the magnesium zinc cadmium oxide MgZn₂Cd₂O₅ [No. 8] was studied in SevenNet-l3i5 (machine-learned potential), where its E_mix (ref. MgZn₄O₅ and MgCd₄O₅, both Cm) equals 10.72 meV/atom.